With r²SCAN+U, we obtain for AmCrBa2O6 (Fm-3m) an average volume of barium atoms by Bader partitioning of 21.8 Å^3, an average volume of chromium atoms by Bader partitioning of 7.8 Å^3, an average volume of americium atoms by Bader partitioning of 13.7 Å^3 and an average volume of oxygen atoms by Bader partitioning of 12.7 Å^3. Calculations on Mo3SrBa4O12 (Immm) with r²SCAN+U yield an electric field gradient (EFG) V_zz at barium nuclei of 6.89 ×10²¹ V/m², an asymmetry parameter η of the Ba EFG tensor of 0.29, a magnitude of the Ba quadrupole coupling constant of 39.3 MHz, a highest ν_NQR(Ba) of 19.9 MHz, an electric field gradient (EFG) V_zz at strontium nuclei of -4.62 ×10²¹ V/m² and an asymmetry parameter η of the Sr EFG tensor of 0.49. Calculations on CdAgMgY (F-43m) with DFT-r2SCAN yield an imaginary part of the interband dielectric function at 3 eV of 15 and an imaginary part of the interband dielectric function at 5 eV of 6.4. Calculations on GaRh4Mn2Ge (R-3m) with DFT-r2SCAN yield a magnitude of the Ga quadrupole coupling constant of 0.476 MHz, a highest ν_NQR(Ga) of 0.238 MHz, an electric field gradient (EFG) V_zz at germanium nuclei of -0.58 ×10²¹ V/m², an asymmetry parameter η of the Ge EFG tensor of 0.00, a magnitude of the Ge quadrupole coupling constant of 2.74 MHz and a highest ν_NQR(Ge) of 0.457 MHz. Calculations on Cu6GeSi (P4/mmm) with DFT-r2SCAN yield a ΔE_f of 0.00 eV/atom. With r²SCAN+rVV10, we obtain for InKP (C2/m) a C46 of 0.5 GPa. Calculations on SnAsO5H (P-1) with DFT-HSE06 yield a theoretical minimum direct energy gap of 4.52 eV, a theoretical E_gap with SO coupling of 4.52 eV and a theoretical E_g^dir (with SOC) of 4.52 eV. With DFT-r2SCAN, we obtain for RuCoLa2Si2 (P-4m2) a CIE L* of 74, a CIELAB a* (+ red, − green) of -1, a yellowness (b*) of 3 and a chroma in the CIE L*a*b* colour space of 3. With DFT-r2SCAN, we obtain for Sm2Co15Ga2 (R-3m) a ΔE_f of -0.07 eV/atom. With DFT-r2SCAN, we obtain for V4P3 (C2/m) an average Bader charge of V of 1.06 e and an average Bader charge of P of -1.41 e. With r²SCAN+U, we obtain for PuLi2F6 (P-31m) an energy above the convex hull of 0.0 meV/atom and a crystallographic density D_x of 5.78 g/cm³. With DFT-r2SCAN, we obtain for Bi2Ag4Sr (R-3m) a CIE L* of 77, a CIELAB a* (+ red, − green) of -1, a yellowness (b*) of 6 and a chroma in the CIE L*a*b* colour space of 6. Calculations on Pt2Pd2Ni5 (C2/m) with DFT-r2SCAN yield a density of states at the Fermi energy including spin-orbit interaction of 1.10 per eV per atom. With DFT-r2SCAN, we obtain for Ir3NiLa6 (P21/m) a La 5d PDOS at E_F (states/eV/La atom) of 0.68, a La 4f PDOS at E_F (states/eV/La atom) of 0.065, an Ir 5d PDOS at E_F (states/eV/Ir atom) of 0.12 and a Ni 3d PDOS at E_F (states/eV/Ni atom) of 0.29. Calculations on ScNiBaSe3 (P-1) with r²SCAN+rVV10 yield a magnitude of the Ni quadrupole coupling constant of 20.7 MHz, a highest ν_NQR(Ni) of 10.5 MHz, an electric field gradient (EFG) V_zz at scandium nuclei of -1.04 ×10²¹ V/m², an asymmetry parameter η of the Sc EFG tensor of 0.55, a magnitude of the Sc quadrupole coupling constant of 5.54 MHz and a highest ν_NQR(Sc) of 1.15 MHz. Calculations on AgCu7 (P4/mmm) with DFT-r2SCAN yield an electric field gradient (EFG) V_zz at silver nuclei of 1.54 ×10²¹ V/m² and an asymmetry parameter η of the Ag EFG tensor of 0.00. With DFT-r2SCAN, we obtain for ZnZr4C2 (Cmcm) an unscreened Drude plasma energy of 2.95 eV, a lowest principal unscreened plasma frequency of 2.21 eV, a lowest plasmon excitation energy of 17.01 eV, a solar absorptance of an opaque sample of 51 %, a luminous transmittance of a 10 nm thick film of 35 % and an energy width ΔE of the hyperbolic window of 0.00 eV. Calculations on manganese aluminum (Pmma) with DFT-r2SCAN yield a d ln μ/d ln V of the magnetic moment μ of 1.07 and a hydrostatic bulk modulus of 91.4 GPa. With DFT-r2SCAN, we obtain for Sn2Pd4Sr (I4/mcm) a first-neighbor distance r(Pd–Sn) of 2.72 Å and a first-neighbor distance r(Sr–Pd) of 3.21 Å. Calculations on C17H13NO3 (P-1) with r²SCAN+rVV10 shifted to the HSE06 gap yield a principal refractive index at 589 nm (axis inclined 48° to c) of 1.55, a 589 nm refractive index along an indicatrix axis inclined at 35° to a of 2.07 and a refractive index n for 589 nm light polarised in a different direction, also at 48° to [001] of 3.19. With DFT-r2SCAN, we obtain for GaYb2 (Pnma) a ΔE_f of -0.48 eV/atom. With DFT-r2SCAN, we obtain for IrZr3N (Cmcm) a D(E_F) of 0.50 per eV per atom. With DFT-r2SCAN, we obtain for Fe5ZnAl6 (Cmmm) an average volume of iron atoms by Bader partitioning of 16.6 Å^3, an average volume of zinc atoms by Bader partitioning of 15.1 Å^3 and an average volume of aluminum atoms by Bader partitioning of 9.6 Å^3. With DFT-r2SCAN, we obtain for Ga3ZnPd4Ba2 (P-4m2) an imaginary part of the interband dielectric function at 0.5 eV of 66, an imaginary part of the interband dielectric function at 0.75 eV of 41, an imaginary part of the interband dielectric function at 1 eV of 35, an imaginary part of the interband dielectric function at 1.25 eV of 24, an imaginary part of the interband dielectric function at 1.5 eV of 21 and an imaginary part of the interband dielectric function at 2 eV of 11.